Calculated properties

Crystal, Space group, System, Theory, Remark, Result
TbRuGa₃, "Pm3̄m, #221", "Ag_Ru defect, 1 of 6 replaced", hybrid DFT (HSE06), doubtful: it includes the strain energy of another functional's geometry, substitution energy E_sub 1.39 eV
W₄Mo₃, "R3m, #160", "(112̄0) surface, 6.7-Å-thick slab", hybrid DFT (HSE06), -, computed band-gap energy 0.00 eV
LaCoSb₂, "P4/nmm, #129", "Vac_Sb⁰ defect (8-fold site), 32 atoms per supercell", DFT (r2SCAN), -, average outward movement of the atoms coordinating the defect site -0.010 Å; largest displacement of a host atom 0.042 Å
Ag₈Al, "I4/mmm, #139", "(100) surface, 12.8-Å-thick slab", DFT (PBEsol), doubtful, electronic DOS in a window of about ±0.2 eV centered on the Fermi energy 0.293 states/eV per atom
Fe5CoNi2, P2/m, far pair, PBEsol+DMFT, -, largest long-lived d-shell local moment in the paramagnetic state 2.196 μ_B; largest unscreened (instantaneous) d-shell local moment 2.564 μ_B
InAlAs2, Amm2, -, N12, -, electronic DOS in a window of about ±0.4 eV centered on the Fermi energy 0.338 states/eV per atom
GdNi₄Si, "Cmmm, #65", -, DFT (r2SCAN), -, longitudinal acoustic velocity (polycrystalline average) 5.555 km/s; polycrystalline transverse sound velocity 2.960 km/s; θ_D from elastic constants 414.2 K
Nb3Te2, I4/mmm, "sheet, 2 layers", HSE06+D3(BJ), doubtful, workfunction 3.80 eV
Li₂CdSiTeSe₃, "Cm, #8", -, hybrid DFT (HSE06), -, bulk modulus B_0 35 GPa
Sc2ZrGa9, P4/mmm, "neutral O interstitial, 24-atom cell", hybrid DFT (HSE06), -, electronic DOS in a window of about ±0.4 eV centered on the Fermi energy 0.319 states/eV per atom
Ti2Nb2C3N, R-3m, "(11-20) surface, 7.7 Å film", DFT (r2SCAN), -, surface formation energy 3.26 J m⁻²
ZrSe₂, "P6₃/mmc, #194", "P_Se defect (site 2 of 2), 1 of 24 replaced", rVV10, -, substitution energy E_sub 1.30 eV
Ti6WAl5, Cmmm, "(010) surface, 18.5 Å film", DFT (PBEsol), -, surface formation energy 1.90 J m⁻²
HfTi₂O, "Cmmm, #65", "(100) surface, 9.2-Å-thick slab", SCAN+rVV10, -, electronic DOS in a window of about ±0.2 eV centered on the Fermi energy 0.793 states/eV per atom
SrTcO₃, "C2/m, #12", -, MACE-MPA-0 (machine-learned potential), -, enthalpy of formation -2.23 eV per atom
MoPt₄, "I4/m, #87", -, DFT (r2SCAN), -, enthalpy of formation -0.28 eV per atom
Co₄CN, "Fdd2, #43", -, PET-OMat-S (machine-learned potential), -, polycrystalline transverse sound velocity 3.590 km/s; θ_D from elastic constants 572.1 K
Lu2PdCu, Pmc21, -, rMS-RPBEl, -, electronic DOS in a window of about ±0.4 eV centered on the Fermi energy 0.597 states/eV per atom
CaNiIn₂, "Cmcm, #63", "(001) surface, 11.3-Å-thick slab", hybrid DFT (HSE06), -, computed band-gap energy 0.00 eV
Ni₃V₂O₈, "Cmce, #64", -, vdW-DF-cx, doubtful: it includes the strain energy of another functional's geometry, enthalpy of formation -1.75 eV per atom
Sr₂RhCuO₆, -, "(100)-oriented slab, ~10 Å thick, outermost O replaced by C", DFT (r2SCAN), doubtful, workfunction 4.87 eV
SnGe6Si, Amm2, "neutral Ge vacancy (site 3 of 4), 32-atom cell, from the pure elements", DFT (r2SCAN), doubtful, E_f 2.91 eV
Au₈CuIn₂, "Immm, #71", "Cuᵢ⁰ defect, 33 atoms per supercell", DFT (r2SCAN), -, electronic DOS in a window of about ±0.4 eV centered on the Fermi energy 0.303 states/eV per atom
LaInOSe2, P4/nmm, "(100) surface, 8.2 Å film", DFT (PBEsol), -, CBM depth below vacuum 3.33 eV